DFT results

1. orthorhombic Sr2Ni4Ga3Sn (C222), thallium atom occupying a gallium lattice site (TlGa) (4-fold site), substitution level 1/9: LDA electronic density of states near the Fermi level (within about 0.4 eV) 0.580 states/eV per atom
2. hexagonal Ti2TaCu6 (P6/mmm): HSE06 electronic density of states near the Fermi level (within about 0.4 eV) 0.414 states/eV per atom
3. hexagonal Sc3Zr (11-20) (P-6m2), 8.1 Å thick film: LDA electronic density of states near the Fermi level (within about 0.2 eV) 1.872 states/eV per atom
4. MgZrRh (Pnma), Ir substituting for Rh, 1 in 8: HISS electronic density of states near the Fermi level (within about 0.4 eV) 0.464 states/eV per atom
5. Ru3Co3Ge2Si4 (Amm2), neutral Co-on-Ru antisite (next to 4 Co, 2 Ge, 2 Ru and 6 Si), 36-atom cell: PBEsol electronic density of states near the Fermi level (within about 0.4 eV) 0.566 states/eV per atom, electron spin polarization in an energy window around EF -1.66 %, total spin magnetic moment of the cell 6.068 μ_B, highest spin magnetic moment among all atomic sites 0.644 μ_B
6. hexagonal Ti2Co3Ge (10-10) (P63/mmc), 12.5 Å thick film: r2SCAN surface energy 2.77 J m⁻²
7. half-Heusler ZrNiGe (F-43m): rVV10 directionally averaged hole effective mass (harmonic mean) 0.591 m0
8. tetragonal TiNbPdZn (110) (P4mm), 7.9 Å thick film: MVS electronic density of states near the Fermi level (within about 0.2 eV) 0.717 states/eV per atom